Within GGA-PBE, tetragonal Hf$_4$ZrTiSi$_2$O$_{16}$ (P$\bar{4}$m2, No. 115) is found to have a calculated direct band gap of 4.099 eV.

Within GGA-PBEsol, hexagonal VAl (P$\bar{6}$m2, No. 187) (biaxial ε$_∥$ = +3%, (0001) plane) is found to have a DOS within ~0.2 eV of E$_F$ of 0.742 states/eV per atom, an average Fermi velocity of 3.581 10⁵ m/s, a strain energy per atom of 24.59 meV per atom and a mean biaxial stress (tension positive) of 8.893 GPa.

monoclinic InGaAlSb$_3$ (Cm, No. 8) was studied in SevenNet-0 (machine-learned potential), where its B$_0$ equals 41 GPa.

Within MACE-MPA-0+D3(BJ) (machine-learned potential), tetragonal Mg$_3$ZnO$_4$ (P4/mmm, No. 123) (at 2.5 GPa) is found to have a lowest Γ-point phonon frequency excluding acoustic modes (imaginary reported as negative) of 139.7 cm-1.